First-principles data

1. Co1 O4 Sr1 Y1 [#63], Amm2 ordering, 78% unlike pairs: vdW-DF-cx (remark: doubtful: it includes the strain energy of another functional's geometry) energy difference ΔE with respect to the I4mm ordered configuration 46.20 meV atom⁻¹
2. In1 N3 Sc1 Y1 [#65]: GGA-PBE energy difference ΔE with respect to the I4mm ordered configuration 13.58 meV atom⁻¹